transition-state theory on rev-vdW-DF2//r2SCAN+rVV10 run on clean copper (111) surface, reaction [C8H17S]* + Ru(tmm)(CO)3 → [C8H17S]Ru(tmm)(CO)2* + CO (Ru(tmm)(CO)3 = tricarbonyl(trimethylenemethane)ruthenium) at a full inhibitor layer of 1-octanethiol (bound by OctSH → C8H17S* + ½ H2; 6.1 per nm²), less one molecule per cell,, 1.48 nm² cell, gas at 10 Pa (remark: not checked against measurements; a structure isn't fully relaxed; from a constrained structure, not a true saddle; other bonds change too; the final products' energy is unknown; with estimated vibrations) finished: log10 of net reaction events per site per second at 150 °C, disregarding competing reactions = -35.8, log10 of net reaction events per site per second at 250 °C, disregarding competing reactions = -29.1, log10 of net reaction events per site per second at 350 °C, disregarding competing reactions = -24.5
transition-state theory on r2SCAN+rVV10 run on bare Ru(0001), reaction HfCp(NMe2)3 → C11H22HfN3* + H* (by C-H scission; HfCp(NMe2)3 = (cyclopentadienyl)tris(dimethylamido)hafnium) at a full inhibitor layer of benzenethiol (bound by PhSH → C6H5* + S* + ½ H2; 1.9 per nm²), 1.57 nm² cell, gas at 10 Pa (remark: not checked against measurements; a product has no bond to the surface, and might desorb; assumes that the H is carried off; the inhibitors move aside, over an unknown barrier; with estimated vibrations) finished: log10 of net reaction events per site per second at 150 °C, disregarding competing reactions = -19.5, log10 of net reaction events per site per second at 250 °C, disregarding competing reactions = -17.1, log10 of net reaction events per site per second at 350 °C, disregarding competing reactions = -15.5